formula & system & method & remark & electronic reaction energy [eV] & reaction free energy with each gas at 1 bar (200 °C) [eV] & reaction free energy with each gas at 1 bar (300 °C) [eV] & reaction free energy with each gas at 1 bar (400 °C) [eV] \\
\hline
Mo(C₆H₆)(CO)₃(g) + 6 HCOOH(g) → Mo(s) + 15 CO(g) + 9 H₂(g) & - & rev-vdW-DF2 & this method missed its lab check, putting depositions too far uphill & 17.18 & 3.18 & 0.79 & -1.60 \\
reaction IrCp(CO)2(g) + 25/2 O3(g) → Ir(s) + 5 CO2(g) + 2 CO(g) + 25/2 O2(g) + 5/2 H2O(g) & - & optB88-vdW//rev-vdW-DF2 & this method missed its lab check, putting depositions too far uphill & -42.36 & -48.02 & -49.23 & -50.42 \\
the reaction Ru(PhEt)(chd)(g) + 2 H2(g) → Ru(s) + C6H6(g) + 4 C2H4(g) & PhEt: ethylbenzene, chd: 1,3-cyclohexadiene & r²SCAN+rVV10//rev-vdW-DF2 & this method missed its lab check, putting depositions too far uphill & 1.06 & -0.84 & -1.25 & -1.65 \\